An In atom (neighbours O at 2.09, 2.13, 2.17, 2.17 and 2.22 Å; nearest metal In at 3.23 Å; 2.77 Å from the defect) at an O vacancy (charge +2; the missing O was bonded to 3 In; nearest metals In at 2.3 Å, In at 2.4 Å, In at 2.5 Å, In at 2.8 Å and Ga at 3.7 Å) in amorphous In-Ga oxide (In:Ga = 3:1) was studied in r²SCAN (remark: such values missed their lab check, which had only other elements; a learned potential made the glass), where its C_Q (e²qQ/h) of ¹¹⁵In equals 250 MHz and its electric field gradient asymmetry parameter equals 0.83.
Within CCSD(T) with measured sublimation enthalpies, the reaction Ir(EtCp)(cod)(g) + 81/2 H2O2(g) → Ir(s) + 15 CO2(g) + 51 H2O(g) (cod: 1,5-cyclooctadiene) is found to have a reaction enthalpy at 298 K of -133.83 eV.
the cleavage of the Si–Ge bond by aqueous HF2⁻ in the SiH2(OH)-Ge(SiH3)3 cluster model of SiGe (with 3 extra explicit water molecules and 1 M etchant, via an associative route) was studied in PBE0-D3(BJ)/SMD//B3LYP-D4 (remark: this method missed its lab check; no saddle was found, so a constrained structure stands in for it), where its Gibbs free energy of the first transition state (Si-F bond formation) relative to the separated reactants at 25 °C equals 67.9 kJ/mol.
CH3CH2C adsorbed at the (011) face of IrSi with Si termination (axis convention b < a < c) was studied in rev-vdW-DF2, where its minimum adsorbate–surface C–Ir distance equals 1.93 angstrom, its longest intra-adsorbate C-C bond length equals 1.53 angstrom and its d_max(C-H) within the adsorbate equals 1.11 angstrom.
Within r²SCAN, the C54 TiSi2 (131) twin boundary with interstitial carbon (coverage of 1.37 solute atoms per nm², with c the longest axis and a the shortest) is found to have a min. C-Si interatomic distance, d_min of 1.85 angstrom, a min. C-Ti interatomic distance, d_min of 2.04 angstrom, a carbon solute charge by Bader partitioning of -2.72 e and a dilation normal to the GB plane relative to the clean GB of 0.14 angstrom.
Within r2SCAN-D4//ωB97X-D3(BJ), the electron-induced dipolar dissociation of gaseous SiF(NH2)3 into F⁻ and Si(NH2)3⁺ (remark: not checked against measurements) is found to have a thermochemical threshold at 0 K of 9.04 eV.
Within LDA, monoclinic (P21/c) Hf0.5Zr0.5O2 with Ca on 9.38% of the cation sites and compensating vacancies on 4.69% of the O sites (stress-free, one quasi-random Zr15Hf14Ca3O61 cell) (remark: not checked against measurements) is found to have a mean optical dielectric constant of 4.92.
An O atom (bonded to 2 In and 1 Ga; 3.80 Å from the defect) at an O vacancy holding one H (charge +1; as H on metal; the missing O was bonded to 2 In, 1 Ga and 1 Zn; nearest metals Ga at 1.8 Å, In at 2.1 Å, Zn at 2.5 Å, In at 2.5 Å and In at 3.6 Å) in amorphous In-Ga-Zn oxide (In:Ga:Zn = 2:3:1) was studied in LAK on r2SCAN geometries (remark: such values missed their lab check; a learned potential made the glass), where its ¹⁷O quadrupole coupling C_Q (eQV_zz/h) equals 4.84 MHz.
Within HSE06-D3(BJ)//r2SCAN+rVV10, the etch step (*Si)2(*SiF)SiF + F2(g) → (*Si)(*SiF)SiF2 + *SiF (F2 breaking the Si-Si back bond; doped with As; As in place of a subsurface Si, two bonds from the site) on (2×1) Si(100) with one fluorine atom chemisorbed on each atom of the surface dimers (in-plane cell area of 1.18 nm²) (remark: not checked against measurements; a state is metallic, and so sensitive to the k-mesh; for very heavy doping, and the dopant's effect is uncertain by about 0.1 eV; its electronic state is in doubt) is found to have a reaction energy ΔE_r (product relative to isolated reactants) of -6.80 eV.
e + WSCl3 → S + WCl3+ + 2e (dissociative ionization, gas phase) was studied in B2GP-PLYP-D3(BJ)//ωB97X-D3(BJ) (remark: not checked against measurements; a ground state's spin is unsure), where its thermochemical threshold at 0 K equals 13.40 eV.
Within PBEsol, Heusler Cu2ZrAl (crystal structure from r2SCAN) is found to have a mean Fermi velocity v_F of 7.05 ×10⁵ m/s.
The reaction H* + H* → H2(g) (recombinative desorption) at the two atoms of one dimer (Si-H and Si-H) on otherwise clean Si0.75Ge0.25(001)-(2×1) coherently strained to Si (−1.0% strain) (surface supercell of 2.36 nm²) was studied in r2SCAN+rVV10 (remark: not checked against measurements; one random arrangement of the alloy), where its reaction energy to the separated products equals 2.02 eV, its ΔE_rxn (adsorbed products, before desorption) equals 1.96 eV and its product desorption energy equals 0.06 eV.